Within r2SCAN meta-GGA, Ba4Ag3In (Pmm2) is found to have a shear modulus of 10 GPa and a Young's modulus of 25 GPa.
Within r2SCAN meta-GGA, BaCu₂Ga₂ (C2/c) is found to have a volume of 21.7 Å³/atom.
Within r2SCAN meta-GGA, the (110) surface of TbNb2N4 (Cmcm) is found to have a surface energy of 1.51 J/m2.
Ca₇Zr₄TiO₁₆ (Cm) was studied in r2SCAN meta-GGA (remark: the magnetic order is undecided), where its magnetic moment equals 0.07 μB/atom.
LaIr2P (P6222) was studied in r2SCAN meta-GGA, where its formation energy equals -1.09 eV/atom.
Ag₂CdGeTeSe₃ (Cm) was studied in HSE06 hybrid DFT, where its calculated least direct gap equals 0.70 eV.
Fe₂Co₃Ge(10-14) surface (P-3m1) was studied in r2SCAN meta-GGA, where its adsorption energy of O by r2SCAN equals -0.869 eV.
ErPdGa₂(041) surface (Cmcm) was studied in r2SCAN meta-GGA, where its work function equals 3.91 eV.